Calculated properties

When oxygen vacancy with 2 incorporated hydrogen atoms near the interface of amorphous HfO2 on amorphous SiO2 (at a depth of 1.5 Å in amorphous SiO2 from interface 1) is calculated with DFT-r2SCAN (remark: one site in one model; the passivant doesn't stay bonded at the defect; includes a wider rearrangement of the stack; an unsure charge correction; its depth differs with its charge; not checked against measurements), the binding energy, positive = bound, referenced to 2 separate H interstitial atoms 4.0 Å into the amorphous SiO2, at E_F = E_V(a-HfO2) is 1.18 eV.